## low-density a-InGaZnO₄ (ρ = 5.24 g/cm³), O atom (bonded to 2 Ga and 1 Zn; 3.11 Å from the defect) at interstitial H (charge -1; as a hydroxyl; nearest metals Zn at 2.4 Å, Ga at 2.6 Å, In at 2.6 Å, In at 2.7 Å and Ga at 2.9 Å)
HSE06 on r²SCAN geometries results
remark: such values missed their lab check; a learned potential made the glass; metals trap two of the electrons, and in HSE06 such forms are almost never as stable as charge +1
¹⁷O quadrupolar coupling constant C_Q: 4.64 MHz